First-principles data

* triclinic CdAg2GeTe3Se (P1): r²SCAN+rVV10 dominant facet family's share of the equilibrium crystal shape (ECS) area 27 %, particle flatness (Wulff model) 1.018